First-principles data

With MACE-MPA-0+D3(BJ) (machine-learned potential), we obtain for BaSrHfTiO6 (Pmmm) (remark: doubtful: the cell and its end members may not have kept one structure) an energy relative to the composition-weighted average of BaSrTi2O6 and BaSrHf2O6 in their P4/mmm forms of 11.62 meV per atom.